Calculated properties

transition-state theory on optB88-vdW//r2SCAN+rVV10 (no better than guessing on published processes) gives the initial uptake of tetrakis(ethylmethylamido)hafnium after the inhibitor bis(dimethylamino)dimethylsilane (100 Pa; a layer with a one-molecule gap in each cell wherever it stays) on W(110) (bare) against a-Si₃N₄ terminated by NH₂ at 4.3 per nm² and NH at 4.3 per nm² (partial pressure of the precursor: 10 Pa) (remark: r2SCAN+rVV10 missed its lab check on sticking probabilities; first steps on ideal surfaces, not a film's selectivity; one patch of a glass that a learned potential made; the slab has a lower form; this approach missed its lab check on selectivity) a log10 of the uptake rate on W(110) over that on Si3N4 (150 °C) of 0.0, a log10 of the uptake rate on W(110) over that on Si3N4 (250 °C) of 0.3 and a log10 of the uptake rate on W(110) over that on Si3N4 (350 °C) of 1.3.